Formula & Case & Theory & Remark & Result \\
\hline
the gas-phase reaction BMe2(tBu) → BHMe2 + Me2C=CH2 & - & PBE0-D3(BJ) & not checked against measurements & reaction enthalpy at 298 K 116.2 kJ/mol; reaction entropy at 298 K and 1 bar 171 J/(mol K) \\
GaN(0001) (0.75 ML OH and 0.25 ML H$_2$O filling the Ga top sites) + 1.0 HF adsorbed per nm² & surface area of 1.05 nm² per cell & r2SCAN+rVV10 & from a provisional projection; the polar slab has an unscreened field; the starting surface has a lower form & mean H-O ICOHP (added H bonded to 1 O) -7.89 eV; mean H-O bond order ICOBI (added H bonded to 1 O) 0.60 \\
diamond cubic silicon & $\mathrm{Al_{Si}}$–$\mathrm{Cr_{i}}$ center, charge +1, spin 2, about Cs symmetry, nucleus: Si with 4 Si at 2.33 to 2.36 Å, 4.88 Å from the atom with the most spin & hybrid DFT (HSE06) & - & net spin on the atom (in its Voronoi cell) 0.016 electrons; net s spin on the atom (in its PAW sphere) 0.003 electrons; net p spin on the atom (in its PAW sphere) 0.005 electrons; net d spin on the atom (in its PAW sphere) 0.001 electrons \\
dissociation of adsorbed Mo(CH$_3$)Cl into adsorbed Mo(CH$_3$) and Cl on Mo(321) & - & RPBE//rev-vdW-DF2 & this method puts whole depositions too far uphill & reaction energy (each species adsorbed separately) -0.43 eV \\